{"formula": "LiAlP2Se6", "sg": "P-31c, No. 163", "xc": "r2SCAN with the gap of HSE06, with independent particles", "largest principal static electronic refractive index n(0)": 2.85, "effective single-oscillator energy [eV]": 5.3}
{"formula": "3R-WS2", "case": "gap: HSE06", "xc": "r2SCAN with the gap of HSE06, with independent particles", "largest principal static electronic refractive index n(0)": 3.54, "effective single-oscillator energy [eV]": 4.2}
{"formula": "GaAlO3", "sg": "R-3", "xc": "r2SCAN with the gap of HSE06, with independent particles", "largest principal static electronic refractive index n(0)": 1.82, "effective single-oscillator energy [eV]": 12.8}
{"formula": "β-quartz SiO2", "xc": "r2SCAN with the gap of HSE06, with independent particles", "largest principal static electronic refractive index n(0)": 1.49, "effective single-oscillator energy [eV]": 15.2}
{"formula": "ZrS3", "sg": "P21/m, No. 11", "xc": "r2SCAN+rVV10 with the gap of HSE06, with independent particles", "largest principal static electronic refractive index n(0)": 2.80, "effective single-oscillator energy [eV]": 4.9}
{"formula": "9R perovskite BaSiO3", "xc": "r2SCAN with the gap of HSE06, with independent particles", "largest principal static electronic refractive index n(0)": 1.88, "effective single-oscillator energy [eV]": 12.4}
{"formula": "AlSi4C4N", "sg": "Cmc21, No. 36", "xc": "r2SCAN with the gap of HSE06, with independent particles", "largest principal static electronic refractive index n(0)": 2.45, "effective single-oscillator energy [eV]": 8.4}
{"formula": "LiYTi2O6", "sg": "Pmc21, No. 26", "case": "gap: G0W0", "xc": "r2SCAN with the gap of G₀W₀@r2SCAN, with independent particles", "largest principal static electronic refractive index n(0)": 2.15, "effective single-oscillator energy [eV]": 8.6}
{"formula": "ZrGeO4", "sg": "I41/a, No. 88", "xc": "r2SCAN with the gap of HSE06, with independent particles", "largest principal static electronic refractive index n(0)": 2.04, "effective single-oscillator energy [eV]": 10.5}
{"formula": "Be5Si2N6", "sg": "P21212, No. 18", "xc": "r2SCAN with the gap of HSE06, with independent particles", "largest principal static electronic refractive index n(0)": 2.04, "effective single-oscillator energy [eV]": 11.5}
{"formula": "La2MoO6", "sg": "I41/acd", "xc": "r2SCAN with the gap of HSE06, with independent particles", "largest principal static electronic refractive index n(0)": 2.11, "effective single-oscillator energy [eV]": 8.5}
{"formula": "Ca2BAsN4", "sg": "I-4, No. 82", "xc": "r2SCAN with the gap of HSE06, with independent particles", "largest principal static electronic refractive index n(0)": 2.28, "effective single-oscillator energy [eV]": 8.5}